Q: What does GGA-PBEsol give for a neutral O vacancy (site 3 of 4) in Hf3ZrO8 (P-4m2) (48-atom cell)?
A: The largest shift of a host atom is 0.079 Å.